| compound | space group | theory | calculated minimum direct band gap [eV] | calculated energy gap including spin-orbit interaction [eV] |
|---|---|---|---|---|
| triclinic Mn2SnV3(PO4)6 | P1, no. 1 | HSE06 | 1.68 | 1.68 |